Na and In co-doped wurtzite ZnO (16.7% and 16.7% of cation sites, respectively), σ = 0, single SQS configuration, Zn$_{32}$Na$_8$In$_8$O$_{48}$ by r2SCAN+rVV10 => average Bader charge per Zn atom 1.28 e, average Bader charge per Na atom 0.86 e, average Bader charge per In atom 1.83 e, average Bader charge per O atom -1.30 e
rock salt-type ZnO:Na,In (25% Na, 25% In, relative to all cations), σ = 0, single SQS configuration, Zn$_{24}$Na$_{12}$In$_{12}$O$_{48}$ by r2SCAN+rVV10 => average Bader charge per Zn atom 1.30 e, average Bader charge per In atom 1.90 e, average Bader charge per Na atom 0.86 e, average Bader charge per O atom -1.34 e
wurtzite ZnO with 8.33% Co on the cation sublattice, σ = 0, single SQS configuration, Zn$_{44}$Co$_4$O$_{48}$ by r2SCAN+rVV10 => average Bader charge per Zn atom 1.29 e, average Bader charge per Co atom 1.28 e, average Bader charge per O atom -1.29 e